Ta2Mo3Co3 (Amm2), at 3 GPa by GGA-PBEsol -> DOS within ~0.2 eV of E_F 1.215 states/eV per atom
BaZrTe6 (Amm2), +3% biaxial strain in (001), no Poisson relaxation by GGA-PBE -> DOS within ~0.2 eV of E_F 0.489 states/eV per atom